[HSE] Ti2CoNiSi2 [Pmc2_1], (010) surface plane, 20.7 Å thick film: near-Fermi-level density of states (DOS, window half-width ≈ 0.2 eV) = 0.426 states/eV per atom
[vdW-DF3-opt2] Mo4InGeC2 [P-6m2], chlorine on the carbon site, 1 out of 8: near-Fermi-level density of states (DOS, window half-width ≈ 0.4 eV) = 0.574 states/eV per atom
[r²SCAN] Ta8Ir [I4/mmm], (110) surface plane, 6.8 Å thick film: electron work function = 4.86 eV
[PBEsol+DMFT] rhombohedral BaTiO3 [R3m], Pd substituting for Ti, 1 in 9: largest paramagnetic-state d-shell local moment at long times = 0.041 μ_B, maximum instantaneous local moment of a d shell = 1.111 μ_B
[r²SCAN] ordered Ga0.875Al0.125P [Pm], neutral gallium-site vacancy (site 1 of 5), 32-atom supercell: mean radial shift ⟨Δr⟩ of the defect's first neighbours (negative if inward) = -0.041 Å, displacement d_max of the most displaced host atom = 0.062 Å
[HSE] La2FeZnC [P4/mmm], nickel on the zinc site, 1 out of 6 (remark: doubtful: the cells may be in different spin or electronic states, so their differences needn't come from the stated change): energy of substitution = -6.95 eV
[BLYP] YScZr6Cu4 [I4mm]: near-Fermi-level density of states (DOS, window half-width ≈ 0.4 eV) = 0.891 states/eV per atom
[r²SCAN] KTiO6I [P312]: calculated energy gap = 2.58 eV
[GGA-PBEsol] cotunnite hafnium oxide [Pnma], magnesium on the hafnium site, 1 out of 8 (remark: doubtful: the moment doesn't fit the electron count, so bands are partly filled on this k-mesh): net spin magnetic moment per cell = 1.603 μ_B, largest local magnetic moment (spin contribution) = 0.269 μ_B
[GGA-PBEsol] BaAgCuS2 [Cmme]: isotropic aggregate V_S = 1.863 km/s, Debye temperature derived from elastic moduli = 226.4 K
[PET-MAD-S 1.6 (machine-learned potential)] CaPd2Ag4 [I4/mmm], neutral silver self-interstitial, 28-atom simulation cell, with respect to the elemental phases: formation energy E_f = 2.39 eV
[PET-OMat-S (machine-learned potential)] Zr2Co2Sn [P4/mbm], (100) surface plane, 10.6 Å thick film: surface energy γ = 1.48 J m-2